Simulation summary

When BaCu<sub>2</sub>InSe<sub>3</sub>S (Cm) (-4.5% [010] uniaxial strain) is calculated with DFT-r2SCAN, the volume is 24.5 Å³ per atom.
We ran DFT-PBEsol on AlCu<sub>7</sub> (P2/m) and found that its volume is 11.7 Å³ per atom.